AlSb (110) deposited on GaSb (110) by r2SCAN+rVV10 → work of interfacial separation 1.45 J m⁻², shortest film–substrate distance 2.65 Å, interface dipole -0.0404 eV
Zr (10-11) deposited on Hf2S (10-10) by r2SCAN+rVV10 → work of interfacial separation 3.06 J m⁻², shortest film–substrate distance 2.61 Å, work function of Zr minus that of Hf2S -0.543 eV
P63/mmc TaS2(0001) on Pnma NiGe(001) by r2SCAN+rVV10 → work of interfacial separation 1.13 J m⁻², shortest film–substrate distance 2.32 Å, work function of TaS2 minus that of NiGe 1.48 eV
NaF (100) deposited on AgCu2PS4 (110) by r2SCAN+rVV10 → work of interfacial separation 0.231 J m⁻², shortest film–substrate distance 2.57 Å, interface dipole -0.503 eV